1. SiH3OCH(CH2N(CH3)2)(CH3)* → SiH2OCH(CH2N(CH3)2)(CH3)* + H* on the Cu(111) surface: harmonic transition-state theory on rev-vdW-DF2 (remark: this method missed its lab check on barriers; it probably has a faster way to split; DFT didn't follow the whole path) log₁₀ of the forward rate constant kf (s⁻¹) at 200 °C 11.6, log₁₀ of the forward rate constant kf (s⁻¹) at 300 °C 11.6, log₁₀ of the forward rate constant kf (s⁻¹) at 400 °C 11.6, log10(k_rev/s⁻¹) at 300 °C, per site at unit coverages 7.1, common logarithm of the reaction probability per molecule striking the surface from the gas at 300 °C -0.2
2. a-HfO2 (6.7 OH/nm²), reaction HfCpCl3 → Hf(C5H5)Cl2* + Cl* (HfCpCl3 = trichloro(cyclopentadienyl)hafnium), lateral cell area 1.19 nm², under 10 Pa of gas: transition-state theory on r²SCAN+rVV10 (remark: this method missed its lab check on sticking probabilities; one patch of a glass that a learned potential made) log10 A (s⁻¹), reaction from the adsorbed state, 250 °C 12.5, log10 of the forward rate constant from the adsorbed state (s⁻¹) at 250 °C 6.1
3. gaseous MoO2Cl2(AsH3), name: (arsine)dichlorodioxomolybdenum: ωB97X-D3(BJ) angle between two Mo–Cl bonds 128 °, narrowest Cl–Mo–O angle 99 °, largest chlorine–molybdenum–oxygen bond angle 111 °, angle between two Mo–O bonds 106 °
4. W (110), bare, reaction Mo(C6H6)2 → C12H11Mo* + H* (by C-H scission), 1.13 nm² periodic slab model: optB88-vdW//r²SCAN+rVV10 (remark: r2SCAN+rVV10 missed its lab check on barriers; crowded by its periodic images; the adsorbed molecule has a nearly broken bond) Ea from the adsorbed state 1.24 eV
5. 4H-SiC, native C interstitial (C_i), 4H polytype, charge 0, Cs symmetry, local vibrational mode: the 3rd highest of 4, mostly of atoms other than the defect's C: RPBE at r²SCAN's lattice (remark: the ground state's spin is unsure) harmonic vibrational frequency 1006 1/cm
6. non-crystalline In-Zn oxide of metal composition In:Zn = 1:2, O atom (neighbours Zn at 1.96 Å (which has 4 O), Zn at 2.04 Å (5 O), Zn at 2.06 Å (4 O), Zn at 2.09 Å (4 O), In at 2.63 Å (5 O); 3.93 Å from the defect) at an O vacancy holding one H (charge -1; as H on metal; the missing O was bonded to 4 In; nearest metals In at 1.9 Å, In at 2.2 Å, In at 2.3 Å, In at 2.7 Å and Zn at 2.9 Å): r2SCAN (remark: such values missed their lab check; a learned potential made the glass; it may ionize in a larger cell; metals trap two of the electrons, and in HSE06 such forms are almost never as stable as charge +1) ¹⁷O QCC (C_Q) 3.06 MHz, quadrupole asymmetry parameter η 0.84
7. Ir_2 on clean Si(100)-p(2×2) with buckled dimers, best structure found, including reacted configurations: r²SCAN+rVV10 (remark: this method missed its lab check; may include a change of the surface itself; an atom lies within the surface; it reacts with the surface, and a lower structure may well be missing; the program warned about an electronic state) E_f/atom, referenced to the bulk metal 0.70 eV, Eb/n relative to isolated gas-phase atoms (positive = bound) 6.88 eV
8. conversion of [Zr(OH)4(H2O)2] to [Zr(CHO2)(OH)3(H2O)2] in water with uptake of CH2O2 and release of H2O, ligand, in any protonation state: formate: PBE0-D3(BJ)/SMD//B3LYP-D4 with 12 explicit outer waters (remark: not checked against measurements, and ωB97M-V/SMD's mean absolute error on binding constants is 1.8 log units) decadic logarithm of Keq at 25 °C 5.3
9. bulk LaF3 (P-3c1), etch reaction LaF3(s) + HI(g) → LaF2I(g) + HF(g): r²SCAN+rVV10 overall reaction energy per atom removed 4.54 eV
10. amorphous Si3N4 film surface with NH2 and NH site densities of 4.3 and 4.3 nm⁻², respectively, inhibitor layer of chlorotrimethylsilane (bound by SiMe3Cl + H* → SiC3H9* + HCl), inhibitor coverage 0.9 nm⁻² (molecules), 1.16 nm² cell: r²SCAN+rVV10 (remark: one patch of a glass that a learned potential made; the slab has a lower form; this layer may not form) highest occupied Kohn-Sham eigenvalue of the slab, measured from the vacuum level -4.75 eV, conduction-band edge of the slab with respect to the vacuum level -0.93 eV
11. suspended 12-cation-layer-thick TiO2 membrane cut parallel to the (100) plane of anatase (I41/amd), pristine surface: one-shot HSE06 on r²SCAN+rVV10 orbitals and geometries (remark: this method missed its lab check; the k-mesh can miss a band edge) E_vac − E_VBM(bulk) on the side with the higher vacuum level 8.12 eV, ionisation potential from the bulk valence band maximum at the lower-vacuum-level face 8.09 eV
12. low-density amorphous InGaZnO4 (4.75 g/cm³), O atom (bonded to 2 In and 1 Ga; to 2 In, 1 Ga and 1 Zn without the defect; 3.16 Å from the defect) at an O vacancy holding two H (charge +2; as one H on metal and a hydroxyl; the missing O was bonded to 1 In and 3 Zn; nearest metals Zn at 1.9 Å, In at 1.9 Å, Zn at 2.0 Å, Zn at 3.1 Å and Zn at 3.2 Å): r2SCAN (remark: such values missed their lab check; a learned potential made the glass) ¹⁷O QCC (C_Q) 4.87 MHz, quadrupole asymmetry parameter η 0.25
13. reaction Ru(acac)3* → Ru(CH3C(O)CHC(CH2)O)(acac)2* + H* on Ru(0001) precovered with 5.0 H per nm², 1.59 nm² cell, acac: acetylacetonate: harmonic transition-state theory on optB88-vdW//rev-vdW-DF2 (remark: the same calculation in rev-vdW-DF2 missed its lab check on clean surfaces' barriers; the search may have missed a lower arrangement of the layer; any barrier to entering the layer is left out; may be too fast, as any rise to the separated fragments isn't counted) log10 of the reactive uptake coefficient at 300 °C, excluding site blocking by the layer 0.0
14. amorphous In-Ga-Zn-O (In:Ga:Zn = 4:1:1), O atom (neighbours Ga at 1.93 Å (which has 5 O), In at 2.12 Å (6 O), In at 2.27 Å (6 O), In at 2.58 Å (6 O); 2.44 Å from the defect) at interstitial H (charge -1; as H on metal; nearest metals In at 1.9 Å, In at 2.2 Å, In at 2.5 Å, In at 2.6 Å and Zn at 3.2 Å): LAK ΔSCF on r²SCAN geometries (remark: not checked against measurements; a learned potential made the glass; usually not the lowest form at this charge; includes a lasting rearrangement of the glass; without the cell's charged background, about 0.2 eV higher per unit of positive charge) ΔBE(O 1s) relative to the O mean in the defect-free film -0.53 eV
15. fluorinated wurtzite ZnO(10-10), with 11.9 F per nm², top Zn atom (originally bonded to 4 F and 1 O) carrying 2 dmae (the surface has 2 F fewer; dmae = 2-dimethylaminoethoxide), 1.34 nm² cell: r²SCAN+rVV10 (remark: the surface is metastable, as it has a lower form) Bader charge q of the zinc atom 1.37 e, net Bader charge of all ligands -1.07 e, outward displacement Δz of the zinc atom 0.09 Å, minimum Zn-surface bond length 1.88 Å, remaining back-bond count of the Zn atom to the surface 2
16. densified a-SiO2, one CO2 molecule, energetically preferred site in one glass model, centered 2.01 Å from the nearest atom of the unperturbed network, closest approach C–O at 2.47 Å: r²SCAN on r²SCAN+rVV10 geometries (remark: not checked against measurements; the glass is a bond-switching model) E_sol (vs. free gas, < 0 if bound) 0.63 eV